Calculated properties

With DFT (r2SCAN), we obtain for interstitial Al in monoclinic HfO2 in P21/c (remark: this charge state isn't settled) a r_min(Al–O), charge state q = -1 of 1.96 Å.
Calculations on the gas-phase dissociative electron attachment e⁻ + AsH2(NHMe) → AsH(NHMe)⁻ + H with r2SCAN-D4//ωB97X-D3(BJ) (remark: not checked against measurements) yield a reaction threshold energy from thermochemistry at 0 K of 2.02 eV.
With LAK on r2SCAN geometries, we obtain for Bi-doped Si3Ge (P-4m2, 6.25% of Ge sites substituted, 7.5×10²⁰ cm⁻³) (periodically doped ordered alloy, neutral impurities, r2SCAN cell parameters from before doping, excluding SOC) (remark: not checked against measurements) a rigid-band EF − E_CBM of the pure host at equal electron concentration of 0.365 eV and a N(EF) of the undoped host with rigid bands filled to the same electron concentration of 4.4e+21 per eV per cm³.
Calculations on the electron-induced loss of a singly charged fluorine cation from gas-phase CHFBr2 leaving neutral CHBr2 and 2 free electrons with r2SCAN-D4//ωB97X-D3(BJ) yield a reaction threshold energy from thermochemistry at 0 K of 22.00 eV.
With HSE06 on r2SCAN geometries, we obtain for interstitial H (charge 0; as H on metal; nearest metals Zn at 1.7 Å, In at 2.5 Å, Zn at 3.1 Å, In at 3.1 Å and In at 3.3 Å) in amorphous 5:1:6 indium-gallium-zinc oxide (remark: not checked against measurements; a learned potential made the glass; the structure isn't a minimum in HSE06; this form is never the stable one in HSE06) an RMS field spread σB of the whole In, Ga and H EPR hyperfine pattern about its center of gravity of 20.1 mT, an rms width of the whole ESR spectrum from In, Ga and H hyperfine coupling with the dominant nucleus omitted of 12.6 mT and a spin participation number divided by the number of atoms in the cell (N ≈ 160) of 0.028.
With transition-state theory on ωB97M-V//PBE0-D3(BJ), we obtain for the gas-phase reaction HfCl3(NMe2) → HfHCl3 + MeN=CH2 (remark: not checked against measurements; the saddle lies below the separated products) a log10(k∞/s⁻¹) at 200 °C of -7.7, a log10(k∞/s⁻¹) at 300 °C of -4.1 and a log10(k∞/s⁻¹) at 400 °C of -1.5.
With DFT (PBEsol), we obtain for perovskite-type SrTiO3 co-doped on the Ti sublattice with 1 Ga and 1 Ta per 4 formula units (lowest-energy config. found, stress = 0, SG P4, pseudocubic a ≤ b ≤ c) (remark: the same calculation in PBEsol on the r2SCAN+rVV10 structure missed its lab check) an optical dielectric constant ε_opt (E ∥ a) of 5.33, a high-frequency dielectric constant along b of 5.33 and an ε^∞_cc of 5.34.
With r2SCAN+rVV10, we obtain for the reaction Ge2H6(g) → GeH3* + GeH3* (dissociative adsorption) at two bonded surface atoms (bare Si and bare Si) on otherwise hydrogen-covered silicon (110) surface (A = 1.25 nm² per surface cell) a ΔZPE‡ (transition state minus adsorbed state) of -0.07 eV, a ZPE correction to the transition state energy, referenced to the separated reactants of -0.05 eV and a change in zero-point energy on adsorption, before reaction of 0.01 eV.
Calculations on a C-site vacancy paired with a P-for-C substitution (V_C–P_C) in 4H-SiC in P6_3mc (4H, q = -1, C site (4 × Si at 1.88–1.90 Å)) with DFT (r2SCAN) (remark: such values missed their lab check) yield a C 1s binding energy shift from the defect-free crystal in the initial-state approximation, for one atom 3.0 Å from the defect centre (lower value of 2 site types at this distance) of -0.81 eV, an initial-state C 1s core-level binding energy shift relative to the pristine crystal for an atom 3.0 Å from the defect center (higher value of 2 inequivalent site types at that distance) of -0.72 eV, a C 1s binding energy shift from the defect-free crystal in the initial-state approximation, for one atom 3.1 Å from the defect centre (lower value of 2 site types at this distance) of -0.62 eV, an initial-state C 1s core-level binding energy shift relative to the pristine crystal for an atom 3.1 Å from the defect center (higher value of 2 inequivalent site types at that distance) of -0.42 eV, an average initial-state C 1s core-level shift (CLS, binding-energy scale) from pristine bulk for 4 atoms in the shell 3.2 Å from the defect center, lower in value of the shell's 2 environments of -0.21 eV and an initial-state C 1s core-level binding energy shift relative to the pristine crystal for an atom 3.2 Å from the defect center (higher value of 2 inequivalent site types at that distance) of -0.17 eV.
Calculations on the magnesium–palladium neutral-atom pair in isolation (lowest-energy electronic state found) with scalar-relativistic r2SCAN yield an ε_HOMO(R = 1.1 Å) of -3.59 eV, an ε_HOMO(R = 1.2 Å) of -4.03 eV, an ε_HOMO(R = 1.3 Å) of -4.25 eV, an ε_HOMO(R = 1.4 Å) of -4.67 eV, an ε_HOMO(R = 1.5 Å) of -5.00 eV and an ε_HOMO(R = 1.6 Å) of -5.20 eV.
Calculations on a C atom (in C2H4O2; bonded to 3 H and C) of reacted acetic acid (inserted into a surface Ge-Si bond) on Si0.5Ge0.5(100) with Si–OH and Ge–H on every dimer, alternating sides along the dimer row (adsorption density 0.82 nm⁻²) with PBEsol ΔSCF on r2SCAN+rVV10 geometries (remark: not checked against measurements; one random arrangement of the alloy; other products may be lower) yield a BE(C 1s) − BE(C 1s, C bonded to 3 H and C in AcOH gas) of -2.18 eV.
Calculations on GeCl4 adsorbed on a-Al2O3 with a surface OH coverage of 7.2 per nm² (A = 1.11 nm² per cell) with r2SCAN+rVV10 (remark: not checked against measurements; includes a surface proton's move; one patch of a glass that a learned potential made; the slab has a lower form) yield an adsorption energy of the intact molecule, negative when bound of -0.92 eV.